Computed values

According to r²SCAN+rVV10, H2O adsorbed on a full inhibitor layer of bis(dimethylamino)dimethylsilane (bound by SiMe2(NMe2)2 + H* → SiC4H12N* + C2H7N; 0.7 per nm²) on methylated a-SiO2 representing SiOCH, with surface densities of 2.8 nm⁻² for Si-CH3 and 1.4 nm⁻² for OH (supercell area of 1.45 nm²) (remark: one patch of a glass that a learned potential made; the slab may have a lower form) has a minimum H(molecule)–O(surface) distance of 2.07 Å and a Bader charge of the adsorbate of -0.02 e.